At the PET-MAD-S 1.6+D3(BJ) (machine-learned potential) level, Bi substituting for Te in MoSeTe (P-6m2) (1 in 8) shows a substitution energy E_sub of 0.90 eV.
At the MACE-MPA-0+D3(BJ) (machine-learned potential) level, Fe_Co (site 4 of 4) in rhombohedral ordered CoGe0.125Si0.875 (R3, no. 146) (1 out of 16) shows a substitution energy E_sub of -0.06 eV.
At the PBEsol level, Si_Sb in rhombohedral Au5Sb (R32, no. 155) (1 out of 4) (remark: doubtful) shows a substitution energy E_sub of 0.05 eV.
At the PBE+D3(BJ) level, Cl substituting for Se (site 1 of 3) in W3MoS5Se3 (P3m1) (1 in 9) shows a substitution energy E_sub of 0.99 eV.
According to LDA, As_Se in trigonal Mg3S2Se (P-3m1, no. 164) (1 out of 4) has a substitution energy E_sub of 2.35 eV.
At the PET-OMAD-S (machine-learned potential) level, Sb_Si (next to 3 Ge, 5 Mo and 2 Si) in orthorhombic Mo3GeSi5 (Fmm2, no. 42) (1 out of 15) shows a substitution energy E_sub of 2.12 eV.
At the PBE level, Sb substituting for Sn in SnSi5 (P2/m) (1 in 4) shows a substitution energy E_sub of 0.42 eV.
According to PBEsol, Hf_W in trigonal TaWMoN3 (P3m1, no. 156) (1 out of 4) (remark: doubtful) has a substitution energy E_sub of -3.70 eV.
According to PET-OMat-S (machine-learned potential), Sn substituting for Mg in MgLaGa (P31m) (1 in 9) has a substitution energy E_sub of -0.59 eV.
According to LDA, As_Se (site 3 of 4) in monoclinic ordered Hf0.25Zr0.25Ti0.5Se2 (P2/m, no. 10) (1 out of 16) (remark: doubtful: it includes the strain energy of another functional's geometry) has a substitution energy E_sub of 1.72 eV.
According to r²SCAN, Bi substituting for Se in a sheet of GaSe (1 in 18) (remark: doubtful: it includes the strain energy of another functional's geometry) has a substitution energy E_sub of 2.65 eV.
According to rev-vdW-DF2, Cl_Se in hexagonal ordered MoSe0.5Te1.5 (P-6m2, no. 187) (1 out of 6) has a substitution energy E_sub of 0.54 eV.